benitoite-type BaSi₄O₉
functional: HSE06 hybrid DFT
calculated energy band gap: 6.19 eV

Mg₆Fe₂₃ (Fm-3m)
functional: r2SCAN meta-GGA
E_form: 0.10 eV atom⁻¹

BaCaSi (Pnma)
functional: r²SCAN+rVV10
bulk elastic modulus: 34 GPa

RbLiO (Pnma)
functional: r2SCAN meta-GGA
mass per unit volume: 3.56 g/cm3
energy relative to the most stable decomposition products: 0 meV per atom
cohesive energy: 3.24 eV atom⁻¹

Fe₄AlGe (P3m1)
functional: r2SCAN meta-GGA
volume per atom: 12.1 Å³ per atom

zircon-type ZrSiO₄
functional: HSE06 hybrid DFT
calculated lowest direct bandgap: 6.77 eV
mass per unit volume: 4.66 g/cm3
energy relative to the most stable decomposition products: -20 meV per atom
lab value: density 4.56 g/cm³ (zircon)

(NH₄)₂(HSO₄)(H₂PO₄) (P2₁)
functional: r²SCAN+rVV10
volume per atom: 8.8 Å³ per atom

Zr₂TiC₃ (P-3m1)
functional: r2SCAN meta-GGA
net spin moment: 0.00 μB per atom